According to SevenNet-0 (machine-learned potential), cubic In2MgN2F2 in F-43m has a lowest zone-center optical phonon frequency (negative if imaginary) of 16.50 cm-1. At the PET-OMat-S (machine-learned potential) level, trigonal ZrSi5C6 in P3m1 shows a lowest zone-center optical phonon frequency (negative if imaginary) of 48.91 cm-1.